Computed values

A Ga atom (bonded to 5 O; 3.45 Å from the defect) at an O vacancy holding two H (charge +2; as one H on metal and a hydroxyl; the missing O was bonded to 3 In; nearest metals In at 2.0 Å, In at 2.2 Å, In at 2.2 Å, Ga at 3.0 Å and Zn at 3.1 Å) in amorphous In-Ga-Zn oxide (In:Ga:Zn = 4:2:3) was studied in DFT (r2SCAN) (remark: not checked against measurements; a learned potential made the glass; without the cell's charged background, about 0.2 eV higher per unit of positive charge; with the core hole its sign may differ), where its initial-state Ga 1s core-level shift (CLS) from the mean Ga binding energy in the defect-free film equals 0.24 eV and its initial-state ΔBE(Ga 1s) vs. the same atom without the defect equals 0.23 eV.